Simulation summary

PBEsol run on stannite-type CdCu2SiTe4, 4 GPa finished: a = 5.967 Å, c = 11.51 Å, density ρ = 6.304 g/cc, average nearest-neighbor distance = 2.524 Å, shortest Cd–neighbor distance in the first coordination shell = 2.748 Å, maximum first-shell bond length around cadmium = 2.748 Å [observed: CdCu2SiTe4 (tetragonal, I-42m) at ambient pressure: a = 6.073 Å, density 5.8811 g/cm³ (calculated from X-ray cell)]
PBE+U run on Eu2Pt7In16 (space group Cmmm) finished: a = 12.32 Å, lattice parameter b = 20.50 Å, c = 4.547 Å
LDA run on ordered Sc0.5Ga0.5N (space group Cm) finished: a = 11.30 Å, lattice parameter b = 3.352 Å, c = 7.673 Å, density ρ = 4.927 g/cc, average nearest-neighbor distance = 1.966 Å, angle between the a and c axes of the conventional cell = 96.84 °
PBE run on PtNi7Si8 (space group Cm), at 7.5 GPa finished: a = 11.22 Å, lattice parameter b = 6.654 Å, c = 5.203 Å, density ρ = 7.102 g/cc, average nearest-neighbor distance = 2.278 Å, shortest Si–neighbor distance in the first coordination shell = 2.249 Å